First-principles data

wurtzite GaN alloyed with Sb at 4.17% of the cation sites (stress-free, Ga46Sb2N48 SQS supercell, one configuration) was studied in r²SCAN+rVV10, where its ρ equals 6.186 g/cc, its effective IR-active phonon frequency for E ⊥ c equals 490 cm-1 and its effective polar optical phonon frequency parallel to the c axis equals 473 cm-1.
solid Cr(C8H10)(CO)3 (C8H10 has SMILES Cc1cccc(C)c1) (molecular crystal, space group P21/m, Z = 2 in the primitive cell) was studied in rev-vdW-DF2, where its mass density equals 1.564 g/cc, its lattice constant along the unique axis equals 12.752 Å and its lowest optical phonon frequency ω_opt(Γ) equals 31 cm-1.
Within r²SCAN+rVV10, polar o-ZrO2 with 6.25% of the cations replaced by Al and 1.56% of the O sites left vacant as compensation ((001) film, equibiaxial strain -1%, one SQS realization, cell contents Zr30Al2O63) is found to have a ρ of 5.950 g/cc and an ω_eff of the polar phonons of 278 cm-1.
Within GGA-PBEsol, amorphous V3Si (melt-quenched) (remark: a learned potential made the glass) is found to have a ρ of 5.75 g/cc and a volume change from the Pm-3n crystal with as many atoms (uncertain by 0.5 points or more) of 4 %.
Within GGA-PBEsol, Ir80N20 in amorphous form (melt-and-quench method) (remark: some light atoms bonded to each other; a learned potential made the glass) is found to have a ρ of 18.3 g/cc.
solid In(C17H30N3)(Me)2 (C17H30N3 has SMILES C1CCC(N=C([N-]C2CCCCC2)N2CCCC2)CC1) (molecular crystal, space group Pbcn, 4 formula units per primitive cell, hypothetical packing copied from the Al analogue) was studied in rev-vdW-DF2 (remark: the real compound may be bridged, and far less volatile), where its mass density equals 1.461 g/cc, its shortest unit-cell edge equals 9.889 Å, its second-longest unit-cell edge equals 10.403 Å and its maximum cell length equals 18.616 Å.
Within r²SCAN+rVV10, polar o-ZrO2 with 3.12% of the cations replaced by Ba and 1.56% of the O sites left vacant as compensation ((001) film, equibiaxial strain +3%, one SQS realization, cell contents Zr31BaO63) is found to have a ρ of 5.770 g/cc and an ω_eff of the polar phonons of 265 cm-1.
Within r²SCAN+rVV10, polar o-HfO2 with 6.25% of the cations replaced by Ba and 3.12% of the O sites left vacant as compensation (stress-free, Hf30Ba2O62 SQS supercell, one configuration) is found to have a ρ of 10.177 g/cc and an ω_eff of the polar phonons of 297 cm-1.
tetragonal (P42/nmc) HfO2 with Sc on 6.25% of the cation sites and compensating vacancies on 1.56% of the O sites (clamped to the polar phase's (111) plane at 0% biaxial strain, in its own lowest orientation, one quasi-random Hf30Sc2O63 cell) was studied in r²SCAN+rVV10 (remark: the tetragonal cell is distorted, and is tetragonal only on average), where its ρ equals 10.070 g/cc and its ω_eff of the polar phonons equals 251 cm-1.
Pca2₁ ZrO2 with 12.5% Ti on the cation sites ((001) film, equibiaxial strain -2%, one SQS realization, cell contents Zr28Ti4O64) was studied in r²SCAN+rVV10, where its ρ equals 6.039 g/cc and its ω_eff of the polar phonons equals 308 cm-1.
Within GGA-PBEsol, a random distribution of interstitial carbon in Rh (Fm-3m, cubic) (N_defects/N_sites = 5.8/100) is found to have a mass density of 12.4 g/cc and a volume change relative to the perfect crystal with the same number of lattice sites (uncertainty at least 0.5 percentage points) of 3.4 %.
A random distribution of interstitial oxygen in TiSi (Pnma, orthorhombic) (N_defects/N_sites = 3.1/100) was studied in GGA-PBEsol, where its mass density equals 4.31 g/cc and its volume change relative to the perfect crystal with the same number of lattice sites (uncertainty at least 0.5 percentage points) equals 2.1 %.
Ca and Ge co-doped wurtzite AlN (8.33% and 8.33% of cation sites, respectively) (stress-free, Al40Ca4Ge4N48 SQS supercell, one configuration) was studied in r²SCAN+rVV10, where its ρ equals 3.489 g/cc, its effective IR-active phonon frequency for E ⊥ c equals 628 cm-1 and its effective polar optical phonon frequency parallel to the c axis equals 573 cm-1.
wurtzite Al0.67Sc0.33N doped with Si (6.25% of cation sites), charge-compensated by cation vacancies (2.08% of cation sites) (stress-free, Al28Sc16Si3N48 SQS supercell, one configuration) was studied in r²SCAN+rVV10, where its ρ equals 3.372 g/cc, its effective IR-active phonon frequency for E ⊥ c equals 601 cm-1 and its effective polar optical phonon frequency parallel to the c axis equals 488 cm-1.
Within GGA-PBEsol, randomly distributed substitutional Al on Cu sites in CuAl (C2/m, monoclinic) (6% of Cu sites, equivalent to 3.0 per 100 total lattice sites) is found to have a mass density of 5.30 g/cc and a volume change relative to the perfect crystal with the same number of lattice sites (uncertainty at least 0.5 percentage points) of 1.5 %.
Within r²SCAN+rVV10, B and Y co-doped wurtzite AlN (12.5% and 12.5% of cation sites, respectively) (stress-free, Al36B6Y6N48 SQS supercell, one configuration) is found to have a ρ of 3.587 g/cc, an effective IR-active phonon frequency for E ⊥ c of 584 cm-1 and an effective polar optical phonon frequency parallel to the c axis of 550 cm-1.